Simulation summary

Formula  Space group  Case  Theory  Remark  Result  expt.
tetragonal CaMgTe2Se8  I-4, tetragonal  -  r²SCAN+rVV10  -  density of states within about 0.4 eV of the Fermi energy 0.440 states/eV per atom  -
hexagonal Al3V3N8  P-6, hexagonal  -  PBEsol  -  density of states within about 0.4 eV of the Fermi energy 0.161 states/eV per atom  -
trigonal Pb4C3Ge  P3m1, trigonal  -  LDA  doubtful: it includes the strain energy of another functional's geometry  formation enthalpy 1.36 eV atom⁻¹  -
monoclinic Ba2CrV2O9  P21, monoclinic  -  r2SCAN  -  magnetic moment 0.14 Bohr magnetons per atom  -
MgCdZnO3  P3m1  -  r2SCAN  -  computed VBM–CBM gap 0.98 eV  -
Bi2S3  -  sheet, +1% biaxial strain in its plane  LDA  -  conduction-band effective mass 0.14 m_e  -
TiWCr2C2  P4mm  -0.75% uniaxial strain along [110]  PBEsol  -  lattice parameter along the a axis 3.011 Å; cell parameter along the c axis 7.020 Å; ρ 9.388 g/cm3; avg. NN distance rNN 1.984 Å; minimum first-shell coordination distance d_min of W 2.101 Å; maximum distance from W to its first-shell neighbors 2.138 Å  -
rutile titanium dioxide  P42/mnm, tetragonal  -  PBE+D3(BJ)-ATM  -  lowest Γ-point phonon frequency excluding acoustic modes (imaginary reported as negative) -46.24 cm⁻¹; orientationally averaged electronic relative permittivity εr,∞ 7.836; mean long-wavelength refractive index 2.799  electronic permittivity 7.37 (rutile, weighted mean over directions), refractive index 2.76 (rutile, powder)
tetragonal ordered Mo0.5W0.5O3  P4mm, tetragonal  biaxially strained by +2.4% in the (110) plane  CHGNet 0.3.0 (machine-learned potential)  doubtful: the cells may differ in a second way, such as a distortion that only some of them made, so their differences needn't come from the stated change  E(ε) − E(0) 17.11 meV/atom  -
antiperovskite Ca3SnO  Pm-3m  +3.6% shear strain between [001] and [110]  WC  -  E(ε) − E(0) 4.866 meV/atom; shearing stress (τ) 1.979 GPa  -
Re2HfMoS4Se4  -  freestanding sheet  SCAN  doubtful  ionization potential (IP) 5.32 eV  -
B2 NiAl  Pm-3m  -1.5% biaxial strain in the (001) plane  revPBE  -  density of states within about 0.2 eV of the Fermi energy 0.434 states/eV per atom; Fermi velocity averaged over the Fermi surface 7.089 10⁵ m/s; average in-plane stress (tensile positive) -1.857 GPa  -
ZrVSe2Te2  -  freestanding sheet  HSE06  -  magnetic moment 0.27 Bohr magnetons per atom  -
SbAlP2  R3m  -  PET-MAD-S 1.6 (machine-learned potential)  -  second-order elastic constant C11 103.0 GPa; second-order elastic constant C12 36.50 GPa; second-order elastic constant C13 8.42 GPa; second-order elastic constant C33 40.51 GPa; second-order elastic constant C44 -4.21 GPa  -
rhombohedral ordered GaTe0.5S0.5  R-3m, rhombohedral  -  LDA  -  density of states within about 0.2 eV of the Fermi energy 0.405 states/eV per atom; Fermi velocity averaged over the Fermi surface 8.885 10⁵ m/s  -
rhombohedral Ti2TaNbN4  R3m, rhombohedral  +1.6% (0001) biaxial strain, out-of-plane dimension fixed  PBEsol  -  density of states within about 0.2 eV of the Fermi energy 0.448 states/eV per atom; E(ε) − E(0) 10.37 meV/atom; average in-plane stress (tensile positive) 10.35 GPa  -
rutile germanium dioxide  P42/mnm, tetragonal  +1.6% [100] uniaxial strain, lateral dimensions fixed  HSE06@PBE  -  computed VBM–CBM gap 2.81 eV  unstrained GeO2 (rutile, P42/mnm): band gap 4.68 eV
rhombohedral YSc2Al2N5  R3m, rhombohedral  biaxially strained by -2% in the (0001) plane  PET-MAD-S 1.6+D3(BJ) (machine-learned potential)  -  E(ε) − E(0) 14.34 meV/atom; average in-plane stress (tensile positive) -11.41 GPa  -
tetragonal Sr2HfMnO6  P4/mmm, tetragonal  -  PBEsol  not the ground state  maximum site-projected spin moment 2.788 μB  -
tetragonal ordered Ge0.25Si0.75O2  P-4m2, tetragonal  -  r2SCAN  -  computed VBM–CBM gap 5.52 eV  -
ferrous chloride  -  freestanding sheet  PET-OMat-S (machine-learned potential)  -  in-plane ⟨Y2D⟩ 33.45 N/m  -
trigonal SnGeCO  P3m1, trigonal  -  PBE+D3(BJ)  -  computed VBM–CBM gap 0.00 eV  -
rhombohedral ordered In0.5Al1.5O3  R3, rhombohedral  +2% (0001) biaxial strain, out-of-plane dimension fixed  MACE-MPA-0 (machine-learned potential)  -  E(ε) − E(0) 12.29 meV/atom; average in-plane stress (tensile positive) 9.681 GPa  -
orthorhombic FePtNi2  Cmmm, orthorhombic  -  PBEsol  -  V/N 12.0 Å^3/atom  -
ZrW5N6  P-31m  +1% uniaxial strain along [1-100]  PBE  -  lattice parameter along the a axis 5.032 Å; cell parameter along the c axis 5.812 Å; ρ 14.36 g/cm3; avg. NN distance rNN 2.196 Å; minimum first-shell coordination distance d_min of W 2.179 Å; maximum distance from W to its first-shell neighbors 2.231 Å  -
rhombohedral SnGeSb2Se5  R3m, rhombohedral  -  rev-vdW-DF2  -  V/N 26.8 Å^3/atom  -
monoclinic WSi3O8  C2/m, monoclinic  -  PBE  -  formation enthalpy -2.23 eV atom⁻¹  -
rhombohedral PbSnPSb  R3m, rhombohedral  -  PET-MAD-S 1.6+D3(BJ) (machine-learned potential)  -  V/N 36.1 Å^3/atom  -
trigonal bismuth disulfide  P-3m1, trigonal  -  r²SCAN+D4  doubtful: it relaxed to a cell whose proportions differ from the given one's by over 8%  formation enthalpy -0.15 eV atom⁻¹  -
MgAl2H8  -  sheet, +1% biaxial strain in its plane  LAK  doubtful  conduction-band effective mass 0.40 m_e  -
tetragonal Sr2TiNbO6  I4/m, tetragonal  -  AM05  -  V/N 12.5 Å^3/atom  -
SnSSe  -  freestanding sheet  PBE  doubtful  ionization potential (IP) 6.41 eV  -